Simulation summary

| Crystal | Symmetry | System | Theory | Remark | Result |
|---|---|---|---|---|---|
| CaIn<sub>2</sub>O<sub>4</sub> | Fd-3m | - | r2SCAN+U, scaled to measurement | - | r2SCAN+U-derived photon energy of Mn(II) emission 2.62 eV |
| ZnSbBr | Cmcm | - | rev-vdW-DF2 | - | volume per atom 30 Å³/atom |
| Sr<sub>7</sub>MgZr<sub>8</sub>(BO<sub>3</sub>)<sub>16</sub> | R-3 | non-spin-polarized | r2SCAN0 | - | density 4.06 g/cm^3 |
| Ge<sub>2</sub>Sb<sub>2</sub>Se<sub>5</sub> | P-3m1 | - | the study of doping limits (r2SCAN+rVV10, against HSE06's band edges) | - | n-type doping limit below the conduction band minimum 0.53 eV; Fermi-level limit for hole doping, measured upward from the top of the valence band 0.04 eV; lower of the n-type and p-type doping limits 0.04 eV |
| MgAlCrO<sub>4</sub> spinel | Imma | - | DFT-r2SCAN | - | modulus of rigidity 93 GPa; Young's modulus E 240 GPa |
| Nb2Ga5 | P4/mbm | neutral Nb vacancy, Nb-rich | DFT-r2SCAN | - | ΔE<sub>f</sub> 1.3 eV |
| AgBi<sub>5</sub>Nb<sub>4</sub>O<sub>18</sub> | Cm | - | DFT-HSE06 | - | theoretical bandgap 3.9 eV |
| (10-10) WC-type MoC surface | - | - | the study of adsorption in HSE06 (starting from r2SCAN's structures) | - | HSE06-calculated hydrogen adsorption energy ΔE_H -1.61 eV; HSE06-calculated chlorine adsorption energy ΔE_Cl -2.38 eV; difference in adsorption energies (H minus Cl) at the HSE06 level 0.77 eV |
| Sr<sub>3</sub>(BO<sub>3</sub>)<sub>2</sub> | Pnnm | H interstitial | the study of a defect (r2SCAN, against HSE06's band edges) | - | defect formation enthalpy at mid-gap E<sub>F</sub> under the growth conditions most favourable to the defect 1.36 eV |
| La2Au6Sn | P-3m1 | - | DFT-r2SCAN | - | net magnetic moment μ 0.0 μB per atom |
| orthorhombic CaHfO3 | Pnma | - | DFT-r2SCAN | - | hole polaron level above the VBM 1.89 eV; E<sub>ST</sub> (hole) 0.66 eV; O-site self-trapped hole (STH) level above the valence band edge 1.89 eV |
| Ta6NbW3 | P21/m | (31-1) surface | DFT-r2SCAN | - | vacuum work function 4.8 eV |
| CuPt-ordered Ga2AsP | R3m | - | the study of doping limits (r2SCAN, against HSE06's band edges) | - | n-type doping limit below the conduction band minimum 0.00 eV; Fermi-level limit for hole doping, measured upward from the top of the valence band -0.78 eV |
| Cs<sub>7</sub>NaHg<sub>4</sub>Ge<sub>4</sub>Te<sub>16</sub> | C2 | - | HSEsol | - | density 5.76 g/cm^3; energy relative to competing phases 17 meV/atom |
| Ba3SnO4 | Pmn21 | - | DFT-HSE06 | - | theoretical E<sub>g</sub>^dir 3.57 eV; theoretical electronic band gap E<sub>g</sub> with SOC included 2.90 eV |
| Sr<sub>8</sub>Cr<sub>7</sub>O<sub>28</sub>(SeO<sub>4</sub>) | P1 | - | DFT-r2SCAN | - | modulus of rigidity 29 GPa; Young's modulus E 75 GPa |
| (001) DyNb<sub>2</sub>Ga<sub>4</sub> surface | I4/mmm | - | DFT-r2SCAN | - | specific surface energy 1.8 J m⁻² |
| Ge<sub>2</sub>TeS | Pmc2<sub>1</sub> | - | r2SCAN+D4 | - | sliding energy barrier 5.29 meV Å⁻²; sliding barrier ΔE<sub>slide</sub> (larger value if there are two inequivalent gaps) 5.29 meV Å⁻² |
| TaMo<sub>7</sub>F<sub>48</sub> | Immm | - | HSE06+D3 | the magnetic order is undecided | net magnetic moment μ 0.0 μB per atom |
| PtICl | P-1 | - | DFT-r2SCAN | - | formation energy -0.4 eV/atom |
| LiBeP | P4/nmm | anion: P | DFT-HSE06 | - | energy change on hydrolysis to give PH<sub>3</sub> -2.11 eV per H₂O |
| LaIr<sub>5</sub>Si<sub>2</sub> | Immm | - | DFT-r2SCAN | - | formation energy -0.7 eV/atom |
| La<sub>3</sub>Au<sub>3</sub>Bi<sub>4</sub> | I-43d | - | the study of doping limits (r2SCAN, against HSE06's band edges) | - | n-type doping limit below the conduction band minimum -0.317 eV; Fermi-level limit for hole doping, measured upward from the top of the valence band -0.32 eV |
| Ca<sub>2</sub>NbO<sub>4</sub>Cl | Pbcm | substitutional F on the O site | the study of a defect in HSE06 (on r2SCAN's structures) | - | E<sub>A</sub> − E<sub>VBM</sub> of the defect (HSE06) 4.59 eV; depth of the deepest CTL from the closest band edge (HSE06 hybrid functional) 1.34 eV; HSE06 donor transition level of the dopant below the conduction-band minimum 1.34 eV |